Calculated properties

## Mg2NiN2 [C2/m]
TASK results
density of states within about 0.2 eV of the Fermi energy: 0.124 states/eV per atom

## Cu3Mg4Rh [P4/mmm]
DFT-r2SCAN results
density of states within about 0.2 eV of the Fermi energy: 0.408 states/eV per atom